Simulation summary

compound	case	functional	remark	result
a parallel bilayer of CdI2-type ZnBr2 on ZrSe2 sliding from AbC AbC to AbC BcA stacking	sites lettered from the bottom, anions in capitals, strained to a common lattice	optB86b-vdW	not checked against measurements; sensitive to the choice of valence shells	interlayer binding energy (in AbC AbC stacking) 19.33 meV/Å²; sliding barrier (out of AbC AbC stacking) 20.17 meV per unit cell; sliding barrier per area (out of AbC AbC stacking) 1.655 meV/Å²; sliding barrier (out of AbC BcA stacking) 7.08 meV per unit cell; peak interlayer shear stress (out of AbC AbC stacking) 333 MPa
bilayer of MoSiGeN4 (N-Si-N-Mo-N-Ge-N from the bottom) on WSi2N4 sliding from AbBcBbA BcCaCcB to AbBcBbA CaAbAaC stacking	registry given bottom first, anions in caps, strained to a shared lattice constant a	r2SCAN+rVV10	not checked against measurements	interlayer binding energy (in AbBcBbA BcCaCcB stacking) 26.95 meV/Å²; sliding barrier (out of AbBcBbA BcCaCcB stacking) 13.46 meV per unit cell; sliding barrier per area (out of AbBcBbA BcCaCcB stacking) 1.827 meV/Å²; sliding barrier (out of AbBcBbA CaAbAaC stacking) 13.40 meV per unit cell; peak interlayer shear stress (out of AbBcBbA BcCaCcB stacking) 549 MPa
ZrSSe (S-Zr-Se from the bottom) on ZrSe2 bilayer sliding from AbC AcB to AbC BaC stacking	registry given bottom first, anions in caps, strained to a shared lattice constant a	rev-vdW-DF2	not checked against measurements; sensitive to the choice of valence shells	interlayer binding energy (in AbC BaC stacking) 18.25 meV/Å²; sliding barrier (out of AbC BaC stacking) 12.53 meV per unit cell; sliding barrier per area (out of AbC BaC stacking) 1.035 meV/Å²; sliding barrier (out of AbC AcB stacking) 11.95 meV per unit cell; peak interlayer shear stress (out of AbC BaC stacking) 236 MPa
bilayer of WSiGeN4 (N-Si-N-W-N-Ge-N from the bottom) on WSiGeN4 (N-Ge-N-W-N-Si-N from the bottom) sliding from AbBcBbA BcCaCcB to AbBcBbA CaAbAaC stacking	stacking order: bottom → top, anions: uppercase	rev-vdW-DF2	not checked against measurements; this method probably binds layers somewhat too strongly	interlayer binding energy 23.58 meV/Å²; sliding barrier 13.34 meV per unit cell; sliding barrier per area 1.760 meV/Å²
bilayer of boron phosphide on WSSe (S-W-Se from the bottom) sliding from AbA Bc to AbA Ca stacking	registry given bottom first, anions in caps, strained to a shared lattice constant a	rev-vdW-DF2	not checked against measurements; sensitive to the choice of valence shells	interlayer binding energy (in AbA Bc stacking) 22.80 meV/Å²
5-layer MoSe2 film with layer sequence AbA BcB AbA BcB CaC (anion sites in capitals, lettered from the bottom)	stacking order: bottom → top, anions: uppercase	optB86b-vdW	not checked against measurements; sensitive to the choice of valence shells	interlayer binding energy (per interface) 24.98 meV/Å²
4-layer stack of BN in Ab Bc Cb Ac stacking	stacking order: bottom → top, anions: uppercase	rev-vdW-DF2	not checked against measurements; this method probably binds layers somewhat too strongly	interlayer binding energy (per interface) 21.05 meV/Å²
antiparallel bilayer of H-WTe2 on GaS sliding from AbbA BaB to AbbA CbC stacking	registry given bottom first, anions in caps, strained to a shared lattice constant a	rev-vdW-DF2	not checked against measurements; sensitive to the choice of valence shells	interlayer binding energy (in AbbA BaB stacking) 18.89 meV/Å²; sliding barrier (out of AbbA BaB stacking) 22.08 meV per unit cell; sliding barrier per area (out of AbbA BaB stacking) 2.007 meV/Å²; sliding barrier (out of AbbA CbC stacking) 7.52 meV per unit cell; peak interlayer shear stress (out of AbbA BaB stacking) 417 MPa
a bilayer of GaSe-type Ga2SSe (S-Ga-Ga-Se from the bottom) sliding from AbbA BaaB to AbbA CbbC stacking	sites lettered from the bottom, anions in capitals	LDA	not checked against measurements; the LDA lacks long-range dispersion	interlayer binding energy (in AbbA BaaB stacking) 8.60 meV/Å²
bilayer of α-In2Se3-type Ga2S3 (fourfold side down) sliding from AbBcA BcCaB to AbBcA CaAbC stacking	stacking order: bottom → top, anions: uppercase	optB86b-vdW	not checked against measurements; this method probably binds layers somewhat too strongly	interlayer binding energy (in AbBcA BcCaB stacking) 20.03 meV/Å²
bilayer of H-WSeTe (Se-W-Te from the bottom) on H-WSeTe (Te-W-Se from the bottom) sliding from AbA BcB to AbA CaC stacking	stacking order: bottom → top, anions: uppercase	LDA	not checked against measurements; the LDA lacks long-range dispersion	interlayer binding energy 13.86 meV/Å²
parallel CdCl2 (top)/SnSe2 (bottom) bilayer along the AbC AbC → AbC BcA sliding path	registry given bottom first, anions in caps, strained to a shared lattice constant a	rev-vdW-DF2	not checked against measurements; sensitive to the choice of valence shells	interlayer binding energy (in AbC AbC stacking) 13.47 meV/Å²; sliding barrier (out of AbC AbC stacking) 15.14 meV per unit cell; sliding barrier per area (out of AbC AbC stacking) 1.188 meV/Å²; sliding barrier (out of AbC BcA stacking) 10.92 meV per unit cell; peak interlayer shear stress (out of AbC AbC stacking) 256 MPa
parallel bilayer of H-WTe2 on ZrS2 sliding from AbC AbA to AbC BcB stacking	registry given bottom first, anions in caps, strained to a shared lattice constant a	rev-vdW-DF2	not checked against measurements; rough, as the gap is nearly or fully closed; sensitive to the choice of valence shells	interlayer binding energy (in AbC AbA stacking) 22.98 meV/Å²; sliding barrier (out of AbC AbA stacking) 27.55 meV per unit cell; sliding barrier per area (out of AbC AbA stacking) 2.470 meV/Å²; sliding barrier (out of AbC BcB stacking) 9.50 meV per unit cell; peak interlayer shear stress (out of AbC AbA stacking) 540 MPa
a 6-layer stack of MoS2 in AbA BcB CaC AbA CaC BcB stacking	sites lettered from the bottom, anions in capitals	r2SCAN+rVV10	not checked against measurements	interlayer binding energy (per interface) 22.18 meV/Å²
single ZrS2 sheet on a polar monolayer Al2Se3 substrate of the α-In2Se3 structure type	(1×1)/(1×1) cell, lattice mismatch taken up by the polar layer, its dipole and fourfold-coordinated side facing ZrS2	optB86b-vdW	not checked against measurements; rough, as the gap is nearly or fully closed; sensitive to the choice of valence shells	interlayer binding energy 23.36 meV/Å²; interlayer spacing between the facing atomic planes 3.040 Å
antiparallel ZnCl2 bilayer (CdI2 structure type) for the AbC AcB-to-AbC BaC sliding transition	stacking order: bottom → top, anions: uppercase	optB86b-vdW	not checked against measurements; this method probably binds layers somewhat too strongly	interlayer binding energy 16.94 meV/Å²; sliding barrier 10.04 meV per unit cell; sliding barrier per area 0.926 meV/Å²
a bilayer of SnSSe (Se-Sn-S from the bottom) on ZrSe2 sliding from AbC AcB to AbC BaC stacking	sites lettered from the bottom, anions in capitals, strained to a common lattice	r2SCAN+rVV10	not checked against measurements	interlayer binding energy (in AbC AcB stacking) 17.07 meV/Å²; sliding barrier (out of AbC AcB stacking) 22.42 meV per unit cell; sliding barrier per area (out of AbC AcB stacking) 1.829 meV/Å²; sliding barrier (out of AbC BaC stacking) 7.40 meV per unit cell; peak interlayer shear stress (out of AbC AcB stacking) 377 MPa
stack of MoSe2, MoSe2 and WSe2 (bottom to top) in AbA BcB CaC stacking	registry given bottom first, anions in caps, strained to a shared lattice constant a	rev-vdW-DF2	not checked against measurements; sensitive to the choice of valence shells	interlayer binding energy (per interface) 22.53 meV/Å²
WS2, 5 layers, stacking AbA BcB CbC AcA CaC	stacking order: bottom → top, anions: uppercase	rev-vdW-DF2	not checked against measurements; this method probably binds layers somewhat too strongly	interlayer binding energy (per interface) 22.71 meV/Å²
PtS2-supported PtSSe layer (S-Pt-Se bottom to top) under the AbC AbC → AbC BcA sliding transition	registry given bottom first, anions in caps, strained to a shared lattice constant a	r2SCAN+rVV10	not checked against measurements	interlayer binding energy (in AbC AbC stacking) 21.19 meV/Å²; sliding barrier (out of AbC AbC stacking) 41.92 meV per unit cell; sliding barrier per area (out of AbC AbC stacking) 3.810 meV/Å²; sliding barrier (out of AbC BcA stacking) 11.16 meV per unit cell; peak interlayer shear stress (out of AbC AbC stacking) 913 MPa
bilayer of GaSe-type GaInSe2 (Se-Ga-In-Se from the bottom) on SnSe2 sliding from AbC AccA to AbC BaaB stacking	registry given bottom first, anions in caps, strained to a shared lattice constant a	LDA	not checked against measurements; the LDA lacks long-range dispersion	interlayer binding energy (in AbC AccA stacking) 10.86 meV/Å²
bilayer of GaSe-type GaInS2 (S-Ga-In-S from the bottom) on SnSe2 sliding from AbC AccA to AbC BaaB stacking	registry given bottom first, anions in caps, strained to a shared lattice constant a	LDA	not checked against measurements; the LDA lacks long-range dispersion	interlayer binding energy (in AbC AccA stacking) 9.77 meV/Å²
a bilayer of GaSe-type GaInTe2 (Te-Ga-In-Te from the bottom) sliding from AbbA BccB to AbbA CaaC stacking	sites lettered from the bottom, anions in capitals	optB86b-vdW	not checked against measurements; sensitive to the choice of valence shells	interlayer binding energy (in AbbA BccB stacking) 18.59 meV/Å²; sliding barrier (out of AbbA BccB stacking) 25.53 meV per unit cell; sliding barrier per area (out of AbbA BccB stacking) 1.678 meV/Å²; sliding barrier (out of AbbA CaaC stacking) 20.00 meV per unit cell; peak interlayer shear stress (out of AbbA BccB stacking) 342 MPa
monolayer AlTe in the GaSe structure on polar monolayer α-In2Se3	polarization away from AlTe (GaSe prototype), AlTe on the sixfold surface of the polar layer, 1×1 on 1×1 supercells, polar layer strained to fit	optB86b-vdW	not checked against measurements; sensitive to the choice of valence shells	interlayer binding energy 20.91 meV/Å²; interlayer spacing between the facing atomic planes 3.090 Å
HfS2/CuInP2Se6 heterostructure (monolayer on polar monolayer)	√3×√3 supercell stacked on 1×1 with a 30° rotation, lattice mismatch taken up by the polar layer, whose dipole points away from the HfS2 on its side without Cu	r2SCAN+rVV10	not checked against measurements	interlayer binding energy 17.09 meV/Å²; interlayer spacing between the facing atomic planes 3.170 Å; electrostatic potential step (vacuum above minus below) -0.438 V; electron transfer from the polar layer to HfS2 2.21 ×10¹² cm⁻²
monolayer GaSe-type InTe on a polar α-In2Se3-type Ga2Se3 monolayer	√3×√3 on 2×2 cells, rotated by 30°, the polar layer strained to fit, the polar layer's dipole away from GaSe-type InTe, which lies on its sixfold side	optB86b-vdW	not checked against measurements; sensitive to the choice of valence shells	interlayer binding energy 16.25 meV/Å²; interlayer spacing between the facing atomic planes 3.500 Å
single PtS2 sheet on a polar monolayer Ga2Te3 substrate of the α-In2Se3 structure type	2×2 PtS2 on the octahedral side of a √3×√3 polar layer strained to match, 30° twist, P away from PtS2	optB86b-vdW	not checked against measurements; rough, as the gap is nearly or fully closed; sensitive to the choice of valence shells	interlayer binding energy 18.22 meV/Å²; interlayer spacing between the facing atomic planes 3.310 Å
AbC AbC → AbC BcA sliding path of parallel bilayer CdBr2	stacking order: bottom → top, anions: uppercase	optB86b-vdW	not checked against measurements; sensitive to the choice of valence shells	interlayer binding energy (in AbC AbC stacking) 15.71 meV/Å²; sliding barrier (out of AbC AbC stacking) 15.03 meV per unit cell; sliding barrier per area (out of AbC AbC stacking) 1.103 meV/Å²; sliding barrier (out of AbC BcA stacking) 12.96 meV per unit cell; peak interlayer shear stress (out of AbC AbC stacking) 235 MPa
a bilayer of GaSe-type GaInSe2 (Se-In-Ga-Se from the bottom) on GaSe-type GaInSe2 (Se-Ga-In-Se from the bottom) sliding from AbbA BaaB to AbbA CbbC stacking	sites lettered from the bottom, anions in capitals	optB86b-vdW	not checked against measurements; sensitive to the choice of valence shells	interlayer binding energy (in AbbA CbbC stacking) 18.92 meV/Å²; sliding barrier (out of AbbA CbbC stacking) 15.93 meV per unit cell; sliding barrier per area (out of AbbA CbbC stacking) 1.214 meV/Å²; sliding barrier (out of AbbA BaaB stacking) 15.07 meV per unit cell; peak interlayer shear stress (out of AbbA CbbC stacking) 279 MPa
antiparallel bilayer of MoGe2N4 sliding from AbBcBbA BaAcAaB to AbBcBbA CbBaBbC stacking	stacking order: bottom → top, anions: uppercase	LDA	not checked against measurements; the LDA lacks long-range dispersion	interlayer binding energy (in AbBcBbA BaAcAaB stacking) 13.15 meV/Å²